Simulation summary

Calculations on the (C$_{O}$–C$_{O}$) defect complex in monoclinic hafnia (P2$_1$/c, No. 14) (charge -2, at a 4-fold site of O and a 3-fold site of O, C1 symmetry, local vibrational mode: the 2nd highest of 2) with r²SCAN (remark: may lie within the host's longitudinal optical band) yield a fractional contribution to the mode's kinetic energy from the defect's other carbon atom of 0.38, a KE(C)/KE(mode) for one of the defect's two C atoms of 0.32, a fraction of the mode's kinetic energy on a nearby O atom (larger contribution of 2 such atoms) of 0.08 and a fractional contribution of a nearby oxygen atom to the kinetic energy of the mode (lesser of 2 such contributions) of 0.06.
Calculations on the (H$_{i}$–H$_{i}$) defect complex in α-aluminum oxide (R$\bar{3}$c, No. 167) (charge 0, Ci symmetry, local vibrational mode: the 2nd highest of 5, mainly a rattling of the whole H2 molecule) with r²SCAN yield a fractional contribution to the mode's kinetic energy from the defect's other hydrogen atom of 0.48, a KE(H)/KE(mode) for one of the defect's two H atoms of 0.44 and an angle of the mode eigenvector to the crystallographic c axis at the second of the defect's two hydrogen atoms of 13 deg.
Calculations on C on Si's site next to interstitial H in alpha-quartz SiO2 (P3221) (charge -1, C1 symmetry, local vibrational mode: the 3rd highest of 6, a bend or wag of H across its bond to C) with r²SCAN yield a fraction of the mode's kinetic energy localized on the defect's H atom of 0.88, a fraction of the mode's kinetic energy localized on the defect's C atom of 0.06, a normalized kinetic energy distribution (KED) weight in the mode for a neighboring O atom 1.40 Å away from the defect's C of 0.05 and an angle between the c axis and the displacement of the defect H atom of 88 deg.
Calculations on the (C$_{Si}$–H$_{i}$) defect complex in diamond cubic silicon (Fd$\bar{3}$m, No. 227) (charge -1, C3v symmetry, local vibrational mode: the 3rd highest of 4, 2-fold degenerate) with r²SCAN yield a fraction of the mode's kinetic energy localized on the defect's C atom of 0.71, a greater of the fractional contributions to the mode kinetic energy from the 2 Si neighbours 1.95 Å away from the C of the defect of 0.08, a lower of the kinetic energy distribution (KED) fractions for the 2 silicon atoms 1.95 Å from the defect's carbon of 0.08, a kinetic energy fraction of the mode localized on a Si neighbor at 1.96 Å from the defect C of 0.07 and a fraction of the mode's kinetic energy localized on the defect's H atom of 0.06.
With r²SCAN, we obtain for Ge on Si's site next to interstitial H in beta-Si3N4 (P63/m) (charge +1, C1 symmetry, local vibrational mode: the highest of 4, mainly a stretch of N-H) a fraction of the mode's kinetic energy localized on the defect's H atom of 0.93, a normalized kinetic energy distribution (KED) weight in the mode for a neighboring N atom 1.07 Å away from the defect's H of 0.07 and an angle between the c axis and the displacement of the defect H atom of 1 deg.
Calculations on the (Al$_{Si}$–F$_{i}$) defect complex in 4H-silicon carbide (P6$_3$mc, No. 186) (4H polytype, charge 0, Cs symmetry, local vibrational mode: the 3rd highest of 4, mostly of atoms other than the defect's F and Al, in a phonon gap) with r²SCAN yield a kinetic energy fraction of the mode localized on a C neighbor at 2.36 Å from the defect Al of 0.59, a kinetic energy fraction of the mode localized on a Si neighbor at 2.64 Å from the defect Al of 0.06, a kinetic energy fraction of the mode localized on a C neighbor at 1.96 Å from the defect Al of 0.04, a kinetic energy fraction of the mode localized on a C neighbor at 1.92 Å from the defect Al of 0.03 and a kinetic energy fraction of the mode localized on a C neighbor at 1.93 Å from the defect Al of 0.03.
With r²SCAN, we obtain for the (Si$_{Ga}$–O$_{i}$) defect complex in IGZO (InGaZnO$_4$) (P2/m, No. 10) (Ga and Zn ordered in rows, charge -1, C1 symmetry, local vibrational mode: the 4th highest of 4, mainly a stretch of O-Si) a normalized kinetic energy distribution (KED) weight in the mode for a neighboring O atom 1.72 Å away from the defect's Si of 0.52, a fraction of the mode's kinetic energy localized on the defect's Si atom of 0.17, a squared amplitude of the normalized mass-weighted eigenvector on an O atom close to the defect of 0.09, a normalized kinetic energy distribution (KED) weight in the mode for a neighboring O atom 1.89 Å away from the defect's Si of 0.05, a normalized kinetic energy distribution (KED) weight in the mode for a neighboring O atom 1.66 Å away from the defect's Si of 0.04 and a normalized kinetic energy distribution (KED) weight in the mode for a neighboring O atom 1.70 Å away from the defect's Si of 0.03.
Calculations on the (Cd$_{Ga}$–H$_{i}$) defect complex in wurtzite gallium(III) nitride (charge 0, Cs symmetry, local vibrational mode: the highest of 4, mainly a stretch of N-H) with r²SCAN yield a fraction of the mode's kinetic energy localized on the defect's H atom of 0.94, a normalized kinetic energy distribution (KED) weight in the mode for a neighboring N atom 1.02 Å away from the defect's H of 0.06 and an angle between the c axis and the displacement of the defect H atom of 71 deg.